| Crystal | Case | Theory | Average Fe–C bond length [Å] | Shortest H···H contact between neighboring molecules [Å] | Shortest non-bonded C...H distance between molecules [Å] | Shortest C···C contact between neighboring molecules [Å] |
|---|---|---|---|---|---|---|
| solid Fe(C17H29)(C7H19Si2) (C17H29 has SMILES CC(C)(C)c1cc(C(C)(C)C)[c-](C(C)(C)C)c1, C7H19Si2 has SMILES C[Si](C)(C)[CH-][Si](C)(C)C) | molecular crystal, space group P21/c, 4 formula units per primitive cell | rev-vdW-DF2 | 2.188 | 2.04 | 2.81 | 3.45 |